DFT results

Within HSE06, Sn on Si's site next to a vacancy of Si in α-quartz SiO2 (P3221) (net spin 0 μB at charge 0 and 1 μB at charge -1) (remark: the same atoms are lower as another defect) is found to have a total mass-weighted distortion ΔQ (0/-1) of 6.16 amu^½ Å and a maximum ionic displacement between the 0 and -1 charge states of 0.61 Å. Within r²SCAN, a defect pair of substitutional Bi and substitutional Se in diamond cubic Si (μ_tot(q = +1) = 0 μB, μ_tot(q = 0) = 1 μB) (remark: it has rearranged away from the named sites) is found to have a total mass-weighted distortion ΔQ (+1/0) of 0.86 amu^½ Å and a maximum ionic displacement between the +1 and 0 charge states of 0.08 Å. C on O's site next to Sn on Hf's site in monoclinic HfO2 (P21/c) (on the O site with 3 Hf neighbours at a mean 2.08 Å, net spin 0 μB at charge +2 and 1 μB at charge +1, in a metastable form at charge +1) was studied in r²SCAN (remark: it has rearranged away from the named sites; one charge is never the lowest (negative U)), where its total mass-weighted distortion ΔQ (+2/+1) equals 3.85 amu^½ Å and its maximum ionic displacement between the +2 and +1 charge states equals 0.39 Å.